First-principles data

crystal & symmetry & method & result & measured \\
\hline
rhombohedral Y$_{2}$Pt$_{2}$Zn$_{15}$ & #166 & r2SCAN & bulk modulus 105 GPa & - \\
ScFe4Ge2 & P42/mnm & r2SCAN & minimum Fe–Ge interatomic distance 2.43 Å; minimum Sc–Ge interatomic distance 2.89 Å & - \\
orthorhombic LaAsSe & #62 & r2SCAN+rVV10 & Re(ε) at 633 nm 11; imaginary dielectric function ε$_{2}$(633 nm) 7.5 & - \\
tetragonal Cu$_{3}$SbSe$_{4}$ & #121 & HSE06 & computed energy band gap 0.00 eV & band gap 0.31 eV (298 K) \\
monoclinic Hf$_{6}$RuIr$_{5}$ & #10 & r2SCAN & optical absorption per unit volume of a small spherical particle in water between 400 and 700 nm 14 μm²/μm³; optical absorption per unit volume of a small spherical particle in water between 700 and 1350 nm 4.9 μm²/μm³ & - \\
tetragonal FeRhPd & #107 & r2SCAN & Pd quadrupolar coupling magnitude 7.05 MHz; Pd NQR frequency ν$_{NQR}$ (highest line) 2.12 MHz & - \\
tetragonal HfFeCoSi$_{2}$ & #119 & r2SCAN & magnetic moment per atom 0.00 Bohr magnetons per atom & - \\
orthorhombic KNd(CO$_{3}$)$_{2}$ & #31 & r2SCAN & energy separation between the two highest valence bands 0.00 eV & - \\
cubic Ru$_{2}$MnSb & #225 & r2SCAN & ΔE$_{f}$ -0.24 eV atom⁻¹ & - \\
tetragonal Cu$_{5}$ZnAl$_{2}$ & #123 & r2SCAN & optical absorption per unit volume of a small spherical particle in water between 400 and 700 nm 21 μm²/μm³; optical absorption per unit volume of a small spherical particle in water between 700 and 1350 nm 1.2 μm²/μm³ & - \\
monoclinic K$_{3}$Zn$_{2}$O$_{4}$ & #15 & r2SCAN & computed band gap of the insulating spin channel 3.27 eV & - \\
monoclinic C$_{2}$H$_{6}$F$_{3}$NOSi & #14 & r2SCAN+rVV10 shifted to the HSE06 gap & n(589 nm) at 24° from the a axis 1.45; 589 nm refractive index for polarization 42° off the c-axis 1.46; RI at 589 nm (along b) 1.52 & - \\
Ca2Au2InAl3 & Cm & r2SCAN & elastic tensor component C$_{44}$ 70.5 GPa; elastic tensor component C$_{55}$ 47.8 GPa; elastic tensor component C$_{66}$ 39.7 GPa; elastic tensor component C$_{15}$ -4.3 GPa; elastic tensor component C$_{25}$ 2.4 GPa; elastic tensor component C$_{35}$ -1.4 GPa & - \\
tetragonal Pu$_{2}$SbTe & #123 & r2SCAN+rVV10 & interband ε$_{2}$ at 3 eV 6.6; interband ε$_{2}$ at 5 eV 8.8 & - \\
triclinic Ca$_{2}$CoPtO$_{6}$ & #2 & r2SCAN+U & electronic density of states N(E$_{F}$) with SO coupling 0.50 per eV per atom & - \\
tetragonal Ac$_{3}$Ta$_{2}$N$_{5}$S$_{2}$ & #139 & r2SCAN & hole eff. mass (ab plane) 0.77 mₑ & - \\
monoclinic Zn$_{2}$Sb & #12 & r2SCAN & optical absorption per unit volume of a small spherical particle in water between 400 and 700 nm 7.9 μm²/μm³; optical absorption per unit volume of a small spherical particle in water between 700 and 1350 nm 3.0 μm²/μm³ & - \\
trigonal Na$_{2}$OsF$_{6}$ & #162 & r2SCAN shifted to the HSE06 gap & refractive index perpendicular to the c axis at 589 nm 1.54; refractive index at 589 nm for light polarized along c 1.52 & - \\
Y3Ru2Ag & P4/mmm & r2SCAN & reflectivity (450 nm) 44 %; reflectivity (550 nm) 48 %; reflectivity (633 nm) 51 %; reflectivity (650 nm) 52 % & - \\
tetragonal Y$_{5}$Co$_{2}$Ir & #140 & r2SCAN & shortest Co–Co bond length 2.16 Å; minimum Y–Co interatomic distance 2.87 Å; minimum Y–Ir interatomic distance 3.02 Å & - \\
tetragonal Zr$_{2}$Ir$_{5}$AlB$_{2}$ & #127 & r2SCAN & reflectivity (450 nm) 46 %; reflectivity (550 nm) 49 %; reflectivity (633 nm) 46 %; reflectivity (650 nm) 48 % & - \\
W2TeSe3 & P-6m2 & HSE06 & computed energy band gap 1.18 eV & - \\
Hf6NiGa2 & P-62m & r2SCAN & bulk modulus 129 GPa & - \\
hexagonal TaMoSe$_{2}$S$_{2}$ & #187 & r2SCAN+rVV10 & mean Bader charge on tantalum atoms 1.85 e; mean Bader charge on molybdenum atoms 1.07 e; mean Bader charge on selenium atoms -0.51 e; mean Bader charge on sulfur atoms -0.95 e & - \\